With r2SCAN, we obtain for orthorhombic MnLaSi3 (space group Fmm2, #42) an a of 5.957 angstrom, a length of lattice vector b of 5.958 angstrom, a lattice parameter c of 9.866 angstrom, a crystallographic density Dx of 5.276 g/cc, a mean distance to the closest neighbouring atom of 2.434 angstrom and an avg. distance from Mn to its 5 NNs of 2.297 angstrom.